LDA run on CsZnBiBr6 in P312 finished: bulk modulus = 17 GPa
r²SCAN run on Ba2AlTaO6 in Fm-3m finished: bulk modulus = 179 GPa
SevenNet-0 (machine-learned potential) run on orthorhombic RuP4 in C222_1 finished: bulk modulus = 140 GPa
HSE06 run on orthorhombic Co2NbZr2 in Immm finished: bulk modulus = 164 GPa
PET-OMat-S (machine-learned potential) run on monoclinic Cr2V4N3 in C2 finished: bulk modulus = 266 GPa
PET-MAD-S 1.6 (machine-learned potential) run on trigonal ZnLiCsF6 in P312 finished: bulk modulus = 22 GPa
GGA-PBEsol run on tetragonal Li5PTe in P4/mmm finished: bulk modulus = 35 GPa
MACE-MPA-0 (machine-learned potential) run on tetragonal Sc4Gd in I4/mmm (remark: not the ground state) finished: bulk modulus = 46 GPa